Within r²SCAN, Bi4 Br1 I3 (Cm, No. 8) (remark: doubtful: it includes the strain energy of another functional's geometry) is found to have an energy of mixing from BiI and BiBr in the C2/m structure of 2.855 meV/atom.